Calculated properties

When Zr(NMe2)4 adsorbed on hydroxylated wurtzite ZnO(0001), with 5.6 bridging OH per nm² (coverage 0.92 × 10¹⁴ cm⁻², molecular state) is calculated with r²SCAN+rVV10 (remark: the slab has an unscreened polarization field; a bond of the surface opens), the shortest Zr(adsorbate)-O(surface) bond length is 2.24 Å, the shortest N(adsorbate)-Zn(surface) bond length is 2.05 Å, the maximum change in Zr–N bond length upon adsorption is 0.210 Å, the maximum change in C–N bond length upon adsorption is 0.029 Å and the maximum change in C–H bond length upon adsorption is 0.010 Å.